[HSE06 ΔSCF on r2SCAN+rVV10 geometries] α-cristobalite SiO2(101) with 4.9 Q³ silanols/nm², N atom (in a molecule with no bond to the surface; bonded to 2 H and C; accepting an H bond from O, donating an H bond to O) of intact adsorbed tBuNH2, adsorption density 0.61 nm⁻² (remark: its lab check passed, but had no case like this): BE(N 1s) relative to E_vac of the surface prior to adsorption (single-line experimental calibration) = 405.02 eV
[r2SCAN ΔSCF on r2SCAN+rVV10 geometries] bare, unpassivated (100) TiN, surface N atom (bonded to 5 Ti, and to Ti of the adsorbate; 0.1 Å above the adsorbate-free surface's top heavy atom) beside the adsorbed product of the step TiCl4 → TiCl3* + Cl*, adsorption density 0.86 nm⁻² (remark: its lab check passed, but had no case like this; not fully relaxed in its magnetic state; the product may have lower forms): BE(N 1s) relative to the Fermi edge with single-line experimental calibration = 397.39 eV, N 1s core-level shift with respect to the substrate line = 0.17 eV, ΔBE_initial(N 1s) vs. substrate peak = 0.24 eV, final-state term of ΔEB(N 1s) relative to the substrate peak = -0.07 eV
[HSE06 ΔSCF on r2SCAN+rVV10 geometries] amorphous InGaZnO4 with 6.9 OH per nm², N atom (in C8H18N2W; bonded to C and W) of the adsorbed product of the step O-H* + O-W(NtBu)2(NMe2)* → (O)2W(NtBu)2* + HNMe2 (earlier: W(NtBu)2(NMe2)2 binds at O-H and loses NMe2 as HNMe2), coverage 0.86 per nm² (remark: its lab check passed, but had no case like this; one small patch, and a learned potential made the glass; the surface is metastable, as it has a lower form; the product may have lower forms): BE(N 1s) relative to E_vac of the surface prior to adsorption (single-line experimental calibration) = 402.14 eV
[r2SCAN ΔSCF on HSE06 geometries] nitrided SiO2 layer on (11-20)-oriented 4H-SiC, N atom (bonded to 3 Si at 1.75 to 1.77 Å; 5.1 Å from the defect's centre; 0.9 Å into the 4H-SiC from the interface) at interstitial H (charge -1; 3.5 Å into the amorphous SiO2 from the interface) in a stack (remark: atoms' shifts narrowly missed their lab check; one small model of the interface): N 1s BE (vs. 4H-SiC VBM, calibrated to one measured line) = 396.00 eV
[r2SCAN ΔSCF on r2SCAN+rVV10 geometries] hydroxylated monoclinic ZrO2(-111), with 4.5 bridging OH per nm², N atom (in C16H41HfN4; bonded to 2 C and Hf; N-C 1.46 to 1.47 Å, N-Hf 2.03 Å) of reacted Hf(NEt2)4 (turned into C16H41HfN4 (with H from the slab, on O)), coverage 0.56 per nm² (remark: its lab check passed, but had no case like this; other products may be lower): BE(N 1s) relative to E_vac of the surface prior to adsorption (single-line experimental calibration) = 402.28 eV
[HSE06 ΔSCF on r2SCAN+rVV10 geometries] hydroxyl-terminated bixbyite In2O3(111) with 3.4 bridging OH groups per square nanometer, N atom (in C4H13N2OSn; bonded to 2 C and Sn; accepting an H bond from O) of the adsorbed product of the step O-Sn(NMe2)3* + H2O → O-Sn(NMe2)2(OH)* + HNMe2 (earlier: Sn(NMe2)4 binds at O-H and loses NMe2 as HNMe2), adsorption density 0.56 nm⁻² (remark: its lab check passed, but had no case like this; the product may have lower forms): BE(N 1s) relative to E_vac of the surface prior to adsorption (single-line experimental calibration) = 402.75 eV
[r2SCAN ΔSCF on r2SCAN+rVV10 geometries] adsorbate-free Mo(110), N atom (in C4H11NSi; bonded to 2 C and Si, and to Mo of the surface) of reacted SiH3(NEt2) (split into C4H11NSi (on Mo) and 2 × H (on Mo)), adsorption density 0.89 nm⁻² (remark: its lab check passed, but had no case like this; other products may be lower): BE(N 1s) relative to the Fermi edge with single-line experimental calibration = 399.01 eV
[HSE06 ΔSCF on r2SCAN+rVV10 geometries] amorphous HfO2 with 6.7 F per nm², N atom (bonded to H and 2 C, and to Hf of the surface; donating an H bond to F) of intact adsorbed HNMe2, coverage 0.84 per nm² (remark: its lab check passed, but had no case like this; one small patch, and a learned potential made the glass; the surface is metastable, as it has a lower form; a bond of the surface opens): BE(N 1s) relative to E_vac of the surface prior to adsorption (single-line experimental calibration) = 405.86 eV
[PBEsol ΔSCF on r2SCAN+rVV10 geometries] hydroxylated anatase TiO2 (001) facet with 4.7 singly coordinated OH groups per nm², N atom (in H3N2; bonded to 2 H and N, and to Ti of the surface; accepting an H bond from O) of the adsorbed product of the step OH* + N2H4 → NHNH2* + H2O, adsorption density 0.78 nm⁻² (remark: the real surface's full reconstruction is left out; the product may have lower forms): BE(N 1s) relative to E_vac of the surface prior to adsorption (single-line experimental calibration) = 406.28 eV
[r2SCAN ΔSCF on r2SCAN+rVV10 geometries] θ-TaN(0001), with a full layer of NH in the places of the next N, surface N atom (bonded to 3 Ta, and to Ta of the adsorbate; 0.1 Å above the adsorbate-free surface's top heavy atom) beside the adsorbed product of the step N-TaCl4* + H → N-TaCl3* + HCl (earlier: TaCl5 binds at N-H and loses Cl as HCl), adsorption density 1.12 nm⁻² (remark: its lab check passed, but had no case like this; an idealized termination; the program warned about the relaxation's electronic state; the slab is probably too thin, so it may be 0.4 eV off; the product may have lower forms): BE(N 1s) relative to the Fermi edge with single-line experimental calibration = 396.30 eV, N 1s core-level shift with respect to the substrate line = -1.60 eV, ΔBE_initial(N 1s) vs. substrate peak = -1.43 eV, final-state term of ΔEB(N 1s) relative to the substrate peak = -0.17 eV
[PBEsol ΔSCF on r2SCAN+rVV10 geometries] bare β-Si3N4(0001), surface N atom (bonded to 3 Si, and to Si of the adsorbate; level with the adsorbate-free surface's top heavy atom) beside intact adsorbed SiF4, coverage 0.67 per nm² (remark: its lab check passed, but had no case like this; the surface is metastable, as it has a lower form; partly dissociated, with a bond stretched by over 18%; at best metastable, as a reacted form is lower): BE(N 1s) relative to E_vac of the surface prior to adsorption (single-line experimental calibration) = 404.87 eV, N 1s core-level shift with respect to the substrate line = 2.06 eV
[PBEsol ΔSCF on r2SCAN+rVV10 geometries] adsorbate-free Cu(100), N atom (in N2; bonded to N) of reacted N2O (split into N2 (on Cu) and O (on Cu)), adsorption density 0.99 nm⁻² (remark: other products may be lower): BE(N 1s) relative to the Fermi edge with single-line experimental calibration = 399.60 eV
[r2SCAN ΔSCF on r2SCAN+rVV10 geometries] a-Al2O3 (7.2 OH/nm²), N atom (bonded to 2 C and W; accepting an H bond from O) of intact adsorbed W(NtBu)2(NMe2)2, adsorption density 0.45 nm⁻² (remark: its lab check passed, but had no case like this; one small patch, and a learned potential made the glass; the surface is metastable, as it has a lower form; at best metastable, as a reacted form is lower): BE(N 1s) relative to E_vac of the surface prior to adsorption (single-line experimental calibration) = 402.80 eV
[r2SCAN ΔSCF] Pt(111)/a-HfO2/Pt(111), added N atom (bonded to 3 Pt at 1.96 to 1.98 Å and 1 Hf at 2.22 Å; 0.9 Å outside the electrode's outer plane) at interstitial N (0.9 Å outside the electrode's outer plane) in a stack (remark: atoms' shifts narrowly missed their lab check; one small model of the interface; the stack has a lower, rebuilt form; the oxide's binding energies are probably too high): N 1s XPS peak position in binding energy (EF = 0, calibrated to one measured peak) = 397.30 eV
[PBEsol ΔSCF on r2SCAN+rVV10 geometries] bare, unpassivated (110) InP, N atom (bonded to 2 C and Hf, and to In of the surface; one of 2 alike) of intact adsorbed Hf(NMe2)4, adsorption density 0.68 nm⁻² (remark: its lab check passed, but had no case like this): BE(N 1s) relative to E_vac of the surface prior to adsorption (single-line experimental calibration) = 403.51 eV
[PBEsol ΔSCF on r2SCAN+rVV10 geometries] bare Ge(100) in the p(2×2) buckled-dimer reconstruction, N atom (in C4H13N2Si; bonded to 2 C and Si, and to Ge of the surface) of the adsorbed product of the step SiH(NMe2)3 → SiH(NMe2)2* + NMe2*, adsorption density 0.78 nm⁻² (remark: its lab check passed, but had no case like this; the product may have lower forms): BE(N 1s) relative to E_vac of the surface prior to adsorption (single-line experimental calibration) = 404.45 eV